Computed values

Calculations on the (110) facet of Co-Pt compound CoPt2 in I4/mmm (slab thickness = 3.8 Å) with r2SCAN yield a WF of 5.33 eV.
Calculations on a neutral C interstitial in HfRuGa5 in P4/mmm (28-atom cell, from the pure elements) with LDA (remark: doubtful: it includes the strain energy of another functional's geometry) yield a defect formation energy of 1.35 eV.